First-principles data

Within GGA-PBE, rhombohedral K4 P2 Zn1 (space group R3̄m) is found to have a density of 1.93 g/cm^3, an energy relative to competing phases of -78 meV per atom and an E_coh per atom of 2.07 eV/atom.